{"compound": "wurtzite GaN", "system": "Zn-for-Ga substitution (ZnGa), q = -1, without phonon-carrier scattering, orientational average", "method": "PBEsol (partly with r²SCAN force constants) + T-matrix and Boltzmann transport", "remark": "the same calculation in r2SCAN missed its lab check on dopants that give free carriers; the defect's scattering is probably a little low", "300 K lattice thermal conductivity at a defect density of 1E17 cm-3 [W m⁻¹ K⁻¹]": 224, "phononic thermal conductivity at 300 K with 1 × 10¹⁸ defects per cubic centimeter [W m⁻¹ K⁻¹]": 224, "κ_L at 300 K with 1 × 10¹⁹ defects/cm³ [W m⁻¹ K⁻¹]": 217, "lattice thermal conductivity at 300 K for a defect concentration of 1 × 10²⁰ cm⁻³ [W m⁻¹ K⁻¹]": 178, "lattice thermal conductivity at 300 K for a defect concentration of 1 × 10²¹ cm⁻³ [W m⁻¹ K⁻¹]": 101}
{"compound": "clean (0001) surface of ruthenium", "system": "reaction Hf(NO3)4 → HfN4O12* (with its ring open) at a full inhibitor layer of aniline (bound by aniline → C6H6N* + ½ H2; 1.9 per nm²), 1.57 nm² slab cell, gas phase at 10 Pa", "method": "transition-state theory on rev-vdW-DF2//r²SCAN+rVV10", "remark": "not checked against measurements; from a constrained structure, not a true saddle; with estimated vibrations", "activation energy for reaction out of the adsorbed state from the Arrhenius equation at 250 °C [eV]": 0.03, "lg(k/s⁻¹) for the reaction starting from the adsorbed state, 250 °C": 12.9, "log10 of the back-reaction rate constant in s⁻¹ at 250 °C": -0.4, "log10 of the reactive sticking probability at 250 °C": 0.0}